Computed values

r2SCAN meta-GGA predicts that rhombohedral PbSnSSe in R3m (-3% equibiaxial strain in (0001)) (remark: doubtful) has a unit cell dimension c of 21.41 Å, a crystallographic density Dx of 6.939 g/cm3, a mean NN distance of 2.933 Å, a minimum first-shell distance around S of 2.894 Å, a largest S–ligand distance in the first coordination shell of 2.969 Å and a strain perpendicular to the (0001) plane of 3.068 %.
r2SCAN meta-GGA gives TlNaCu2Se2 in P-3m1 (remark: doubtful) a unit cell dimension c of 8.980 Å.